Simulation summary

formula; symmetry; functional; real part of the relative permittivity at 633 nm; imaginary part of the dielectric function at 633 nm
Zr3Pd; Cmcm; r²SCAN; -6.1; 28
Cu3Ag5; P4mm; r²SCAN; -14; 3.1
LaPdAs; P63/mmc; r²SCAN; 7.7; 23
Pt7SnP2; I4/mmm; r²SCAN; -2.6; 22
Na3Ba7Pd2; Cmmm; r²SCAN; -5.7; 5.2
CaScZn4; F-43m; r²SCAN; -16; 10
Sc4Co3Cu; P4/mmm; r²SCAN; 4.5; 14
Y2Pt2Al; Immm; r²SCAN; -4.7; 14
MgHfAs2; R-3m; r²SCAN; -4.0; 20
CaPtSn2; Cmcm; r²SCAN; 3.6; 19
Zr2Zn2In; P4/mbm; r²SCAN; 5.3; 19
PdAu6Al2; C2/m; r²SCAN; -12; 12